First-principles data

Calculations on brittle cleavage along a (111) sheet of Si solutes occupying Co lattice sites in cobalt disilicide in Fm-3m (fluorite-type structure, 2.05 Si per nm² or 1 per 4 primitive cells of the plane, neutral cell, cut between atomic planes 1.53 Å apart, with Si outermost on both sides) with r2SCAN+rVV10 on r2SCAN geometries (remark: not checked against measurements) yield a change in the relaxed work of separation per Si atom (its segregation energy from the crystal to the new surface, negative if it embrittles) of -0.94 eV, a relative change in the relaxed work of separation (from the pure crystal's) of -8.0 % and a relaxed work of separation (both faces together) of 3.53 J/m².
With HSE06 on r2SCAN geometries, we obtain for brittle cleavage along a (10-10) sheet of Si solutes occupying N lattice sites in aluminium nitride in P6_3mc (wurtzite structure, 1.62 Si per nm² or 1 per 4 primitive cells of the plane, neutral cell, cut between atomic planes 1.79 Å apart, with Al and N outermost on both sides) (remark: not checked against measurements; may depend on the slab's thickness) a change in the relaxed work of separation per Si atom (its segregation energy from the crystal to the new surface, negative if it embrittles) of -4.98 eV, a relative change in the relaxed work of separation (from the pure crystal's) of -27.6 % and a relaxed work of separation (both faces together) of 3.38 J/m².